At the r2SCAN meta-GGA level, an N vacancy with added 2 F near the interface of pseudomorphic Al0.25Ga0.75N on GaN(0001) (1.6 Å from the Al0.25Ga0.75N/Ga-face GaN(0001) interface (interface 1), on the GaN side) (remark: one site in one model; not checked against measurements) shows a binding energy (positive if bound) relative to 2 separate atoms of interstitial F 5.1 Å into the GaN (Fermi level at the VBM of GaN) of 9.48 eV, a binding energy (positive if bound) relative to 2 separate atoms of interstitial F 5.1 Å into the GaN (Fermi level at mid-gap of GaN) of 7.12 eV and a binding energy (positive if bound) relative to 2 separate atoms of interstitial F 5.1 Å into the GaN (Fermi level at the CBM of GaN) of 4.76 eV.